Computed values

With r2SCAN, for the best-conducting or the mean polarisation, we obtain for cubic BaNi4F12 [Im-3] a lowest plasmon energy for the most conductive or the average polarisation of 1.82 eV.

With r2SCAN+rVV10, for the best-conducting or the mean polarisation, we obtain for LaMn2ThTe8 [P4mm] (wavelength: 633, thickness: 10) (remark: above a zero of ε1 at 1.89 eV that is too damped to count) a lowest plasmon energy for the most conductive or the average polarisation of 15.76 eV.

With r2SCAN, for the best-conducting or the mean polarisation, we obtain for orthorhombic Sc2Hf5N8 [Immm] a lowest plasmon energy for the most conductive or the average polarisation of 1.67 eV.

With r2SCAN, for the best-conducting or the mean polarisation, we obtain for tetragonal Ac4AsS3 [I4/mmm] a lowest plasmon energy for the most conductive or the average polarisation of 2.08 eV.

With r2SCAN, for the best-conducting or the mean polarisation, we obtain for orthorhombic Zn3Ta2Se3 [Pmc21] (wavelength: 555, thickness: 200) (remark: above a zero of ε1 at 1.02 eV that is too damped to count) a lowest plasmon energy for the most conductive or the average polarisation of 17.83 eV.

Calculations on tetragonal Li4Bi3 [P4/mmm] with r2SCAN, for the best-conducting or the mean polarisation (remark: above a zero of ε1 at 2.88 eV that is too damped to count) yield a lowest plasmon energy for the most conductive or the average polarisation of 12.75 eV.

Calculations on cubic CaZr3N4 [Pm-3m] with r2SCAN, for the best-conducting or the mean polarisation yield a lowest plasmon energy for the most conductive or the average polarisation of 2.24 eV.

Calculations on trigonal Ca4Sc2O5 [P-3m1] with r2SCAN, for the best-conducting or the mean polarisation yield a lowest plasmon energy for the most conductive or the average polarisation of 2.79 eV.